[DFT (r2SCAN)] SrCaHg2Sn2 (P3m1): ΔEf = -0.62 eV per atom
[MACE-MPA-0 (machine-learned potential)] Nb5Mo3 (P4/mmm): ΔEf = -0.10 eV per atom
[PET-MAD-S 1.6 (machine-learned potential)] Ta3Ti5 (P4/mmm): ΔEf = 0.10 eV per atom
[MS-B86bl] Cd2Hg5Te7 (R3m) (remark: doubtful: it includes the strain energy of another functional's geometry): ΔEf = -0.28 eV per atom
[hybrid DFT (HSE06)] Ga4PAs2Bi (Amm2) (remark: doubtful: it includes the strain energy of another functional's geometry): ΔEf = -0.29 eV per atom
[SCAN] Ta3TiC2Sn2 (P3m1) (remark: doubtful: it includes the strain energy of another functional's geometry): ΔEf = -0.48 eV per atom
[DFT (LDA)] InGa5P3Sb3 (P3m1): ΔEf = -0.16 eV per atom
[r²SCAN+rVV10] ZrMo3Se2Te6 (P3m1): ΔEf = -0.54 eV per atom
[DFT (PBEsol)] SrRuIrAs2 (I-4m2): ΔEf = -0.66 eV per atom
[DFT (r2SCAN)] NbTiMn4 (F-43m) (remark: doubtful): ΔEf = -0.04 eV per atom
[DFT (r2SCAN)] Sr2ZnO3 (Immm): ΔEf = -2.48 eV per atom
[DFT (PBEsol)] Hf2AlC (R3m): ΔEf = -0.71 eV per atom